compound	space group	system	theory	result
RuHfSr₂O₆	C2/m	-	DFT (PBE)	density of states within about 0.4 eV of the Fermi level 0.292 states/eV per atom; spin polarisation near the Fermi level -76.91 %; largest spin moment on one atom 1.086 μB
PdNiSi4	R-3m	neutral Ni-on-Si antisite (next to 1 Ni, 3 Pd and 6 Si), 24-atom cell	DFT (PBEsol)	density of states within about 0.4 eV of the Fermi level 0.339 states/eV per atom